Simulation summary

When Cd on Ga's site next to Fe on Ga's site in wurtzite GaN (space group P63mc) (charge -1, spin 5/2, about Cs symmetry, nucleus: Ga with 4 N at 1.90 to 1.95 Å, 3.24 Å from the atom with the most spin, mean of 2 alike) is calculated with HSE, the quadrupole coupling eQVzz/h of ⁶⁹Ga is -11.7 MHz, the field-gradient asymmetry η is 0.29, the net spin on the atom (in its Voronoi cell) is 0.008 electrons, the net s spin on the atom (in its PAW sphere) is 0.002 electrons, the net p spin on the atom (in its PAW sphere) is 0.004 electrons and the net d spin on the atom (in its PAW sphere) is 0.003 electrons.

We ran PBE0-D3(BJ)/SMD//B3LYP-D4 on the reaction of HF with Al(OH)2(H2O)–AsH2 (model compound for AlAs) that cleaves the Al–As linkage in aqueous solution (explicit solvation by 3 further H2O, 1 mol dm⁻³ etchant, direct mechanism involving no adduct, as an alternative to the lowest route found) (remark: this method missed its lab check; the metal has fewer neighbors than in many solids, so may react far more easily than its film; the metal may hold too few waters; ωB97M-V's barriers on metals are below measured ones) and found that its Gibbs energy barrier at 25 °C (largest rise from the reactants or any minimum reached first) is 39.9 kJ/mol.